{"compound": "trifluoromethyl iodide (CIF3)", "space_group": "Cmc2_1", "system": "ε_biax = +1.5% in the (010) plane", "method": "r2SCAN+D3(BJ)", "cell volume per atom [A^3/atom]": 19.9}
{"compound": "SbS", "space_group": "P6_3/mmc", "method": "r2SCAN", "cell volume per atom [A^3/atom]": 22.6}
{"compound": "Ta3Zr2CN4", "space_group": "P3m1", "method": "BEEF-vdW", "cell volume per atom [A^3/atom]": 11.7}
{"compound": "Sc3AlN4", "space_group": "P2/m", "system": "+1.5% biaxial strain in the (100) plane", "method": "PBEsol", "cell volume per atom [A^3/atom]": 10.8}
{"compound": "NaBaHgSb", "space_group": "F-43m", "method": "r2SCAN", "cell volume per atom [A^3/atom]": 32.7}
{"compound": "Ca3Ga2O6", "space_group": "I4/mmm", "system": "uniaxial [100] strain of +1%", "method": "PET-OMat-S (machine-learned potential)", "cell volume per atom [A^3/atom]": 12.7}
{"compound": "In2Al2PSb3", "space_group": "R3m", "method": "PET-OMAD-S (machine-learned potential)", "cell volume per atom [A^3/atom]": 29.3}
{"compound": "RhCo3Ni2Cu6", "space_group": "I4/mmm", "method": "HISS", "remark": "doubtful", "cell volume per atom [A^3/atom]": 12.4}